First-principles data

According to DFT-HSE06, Ge adsorbed on free-standing single-layer 2H-WSe2 (remark: not checked against measurements) has a binding energy of the free neutral atom to the sheet (positive if bound) of 0.74 eV.
According to rev-vdW-DF2, N adsorbed on free-standing single-layer 2H-MoS2 (remark: the same atoms are lower as another defect; not checked against measurements) has a binding energy of the free neutral atom to the sheet (positive if bound) of 1.47 eV.